Calculated properties

* C-type lutetium disilicate, Ru dopant on a Si site, 1 in 6: HSE06 lattice parameter a 6.729 angstrom, unit-cell edge length b 8.935 angstrom, c lattice constant 4.819 angstrom, average bond length at the dopant site (4 nearest neighbors) 1.862 angstrom, volume change per atom 2.156 %
* W2MoGe3Si3 [Cm]: r2SCAN lattice parameter a 8.634 angstrom, unit-cell edge length b 3.266 angstrom, c lattice constant 9.809 angstrom